Computed values

| Formula | Space group | System | Functional | Result |
|---|---|---|---|---|
| monoclinic Co2Fe3Mo2Ni3 | #7 | 2/2 superlattice | DFT-PBEsol | calculated density 9.565 g/cm^3; mean NN distance 2.462 Å; a 5.644 Å; lattice constant b 7.105 Å; lattice parameter c 7.974 Å; conventional unit cell angle β 134.8 degrees |
| Zr2TaAu | P4/mmm | - | EAM (force field) | elastic stiffness coefficient c44 58.40 GPa; highest zone-center phonon frequency of the computed cell 156.9 cm^-1; isotropic Poisson ratio (VRH) 0.385; longitudinal wave velocity of the polycrystalline aggregate 3.932 km/s; transverse wave speed cT in a polycrystalline solid 1.699 km/s; Debye temperature from elastic constants 207.3 K |